Computed values

With DFT-r2SCAN, we obtain for monoclinic ScInAlGaN$_4$ (Cm) a highest zone-centre vibration of the computed cell of 680.8 cm⁻¹.
Calculations on orthorhombic Cs$_2$Rb$_2$AuIBr$_2$ (Cmmm) with WC yield a highest zone-centre vibration of the computed cell of 89.72 cm⁻¹ and an energy of mixing from Cs2Rb2AuBr3 and Cs2Rb2AuI3 in the Cmmm structure of 7.479 meV/atom.
Calculations on Hg3In3AsP2Se3 (Cm) with DFT-r2SCAN yield a highest zone-centre vibration of the computed cell of 326.0 cm⁻¹ and an energy of mixing from HgInAsSe and HgInPSe in the R3m structure of 0.263 meV/atom.
With DFT-r2SCAN, we obtain for monoclinic ZnGaSbS (Cm) a highest zone-centre vibration of the computed cell of 308.9 cm⁻¹.
Calculations on NaAlSnTe4 (I-4) with DFT-r2SCAN yield a highest zone-centre vibration of the computed cell of 325.5 cm⁻¹.
With DFT-r2SCAN, we obtain for orthorhombic KCuCdS$_2$ (Cmme) a highest zone-centre vibration of the computed cell of 405.4 cm⁻¹.
With DFT-PBEsol, we obtain for trigonal BaAg$_2$S$_2$ (P-3m1) a highest zone-centre vibration of the computed cell of 258.2 cm⁻¹.
Calculations on cubic Cu$_6$AsN (Fm-3m) with DFT-HSE06 yield a highest zone-centre vibration of the computed cell of 609.9 cm⁻¹.
With DFT-PBEsol, we obtain for cubic NaBaAs (F-43m) a highest zone-centre vibration of the computed cell of 161.7 cm⁻¹.
With r²SCAN+D3(BJ), we obtain for cubic KLiTa$_2$O$_6$ (Fm-3m) a highest zone-centre vibration of the computed cell of 976.0 cm⁻¹.
Calculations on tetragonal Rb$_2$VF$_4$ (I4/mmm) ((001)-plane biaxial strain: +1%) with DFT-PBEsol yield a highest zone-centre vibration of the computed cell of 472.0 cm⁻¹, a largest spin moment on one atom of 2.324 μB, an energy relative to the unstrained cell of 1.208 meV/atom and a mean in-plane stress, positive in tension of 1.129 GPa.
With DFT-PBEsol, we obtain for hexagonal SrCaAs$_2$ (P-6m2) a highest zone-centre vibration of the computed cell of 226.1 cm⁻¹.
With PET-OMat-S (machine-learned potential), we obtain for LaFeMnSi2 (F222) a highest zone-centre vibration of the computed cell of 388.6 cm⁻¹.
With DFT-r2SCAN, we obtain for orthorhombic Na$_2$HgBr$_3$Cl (Amm2) a highest zone-centre vibration of the computed cell of 203.4 cm⁻¹ and an energy of mixing from Na2HgBr4 and Na2HgCl4 in the Cmmm structure of 5.026 meV/atom.
Calculations on rhombohedral Mo$_2$WB$_6$ (R-3m) with PET-MAD-S 1.6 (machine-learned potential) (remark: doubtful: the cells may differ in a second way, such as a distortion that only some of them made, so their differences needn't come from the stated change) yield a highest zone-centre vibration of the computed cell of 808.0 cm⁻¹.
With HSE06+D3, we obtain for tetragonal CaClAt (P4/nmm) a highest zone-centre vibration of the computed cell of 240.9 cm⁻¹.